We ran PBE+U on a Pd_Cu center in Cu₂InAlO₄ (space group C2/m) (25% Pd) and found that its net spin moment of the cell is 1 μB and its largest spin moment on one atom is 0.361 μB.
We ran PBE+D3 on a Cu_Mg center in MgCdZnO₃ (space group P3m1) (under -1% of biaxial strain in the (0001) plane, 1 in 4) and found that its net spin moment of the cell is 1.038 μB and its largest spin moment on one atom is 0.592 μB.
When a neutral V_Si center (site 2 of 2) in HfZrSi₂O₈ (space group I4̄) (60-atom cell) is calculated with PW91, the net spin moment of the cell is 4 μB and the largest spin moment on one atom is 0.721 μB.
We ran PBEsol on a neutral vanadium self-interstitial in Ti₃VO₈ (space group P1) (36-atom cell) and found that its net spin moment of the cell is 7.964 μB.
When a Co_Fe center in LiLa₂FeO₆ (space group R3̄) (1 in 4) is calculated with PBEsol (remark: doubtful: two programs disagree under PBEsol), the net spin moment of the cell is 7 μB.
When a neutral V_In center in ordered In₀.₇₅Ga₀.₂₅As (space group P4̄3m) (32-atom cell) is calculated with PBE (remark: doubtful: the moment doesn't fit the electron count, so bands are partly filled on this k-mesh), the net spin moment of the cell is 1.32 μB and the largest spin moment on one atom is 0.083 μB.
When a neutral H interstitial in K3TaNb2O9 (space group Amm2) (30-atom cell) is calculated with r2SCAN (remark: doubtful), the net spin moment of the cell is 0.186 μB and the largest spin moment on one atom is 0.037 μB.
We ran PBE on a Bi_Pb center in Ca₃PbF₈ (space group P4/mmm) (1 in 4) (remark: doubtful) and found that its net spin moment of the cell is 0.333 μB and its largest spin moment on one atom is 0.057 μB.